First-principles data

crystal	symmetry	system	method	remark	work function [eV]
Ag3 Zr2 (100) surface	No. 129	slab thickness = 7.0 Å	mBEEF	-	3.61
Co1 Rh1 Sn1 Zn1 (110) surface	No. 216	slab thickness = 8.6 Å	HISS	doubtful	4.76
Co1 Ni4 Rh4 (100) surface	No. 139	slab thickness = 7.6 Å	DFT-r2SCAN	doubtful	4.49
Co1 Ti1 (100) surface	No. 62	slab thickness = 7.8 Å	r²SCAN+rVV10	-	3.45
LaRu2P2	I4/mmm	(101) surface, 7.5 Å film	DFT-r2SCAN	-	4.69
Cu2 Hf2 Pd1 (100) surface	No. 127	slab thickness = 6.8 Å	OFR2	-	3.81
Fe3C-type Pt3Si (001) surface	-	slab thickness = 8.3 Å	DFT-HSE06	-	5.03
Au1 Ni6 Zn5 (001) surface	No. 10	slab thickness = 18.7 Å	DFT-r2SCAN	doubtful: the cell's symmetry or starting geometry may have kept it from a lower structure	4.87
Au1 Pd1 Pt4 (110) surface	No. 123	slab thickness = 7.9 Å	vdW-DF2	-	5.90
Bi5 Sn2 Sr4 (100) surface	No. 10	slab thickness = 16.0 Å	MS0	-	4.06
BaZrIr	P4/nmm	(100) surface, 9.3 Å film	DFT-r2SCAN	-	2.63
Sr2Ti2As2OF2	I4/mmm	(100) surface, 6.0 Å film	DFT-r2SCAN	-	3.05